DFT results

hybrid DFT (HSE06) run on interstitial O near the interface of Al2O3 on cation-terminated In0.5Ga0.5As(001), 9.0 Å into the In0.5Ga0.5As from interface 2, the lower cation-terminated (001) face of In0.5Ga0.5As against Al2O3, bonded to 1 As + 1 Ga at charge 0, bonded to 2 Ga + 2 In at charge -2 (remark: one site in one model; shallow levels aren't counted) finished: equilibrium defect charge state across the full band gap of In0.5Ga0.5As = 0.00 e